Task: estimate the r2SCAN result for In$_2$Ga$_2$S$_3$Se$_3$ in R3.
Answer: ΔH$_f$ -0.61 eV/atom

Q: What does r²SCAN+rVV10 give for Ta$_6$Ni$_7$ in R$\bar{3}$m?
A: The ΔH$_f$ is -0.26 eV/atom.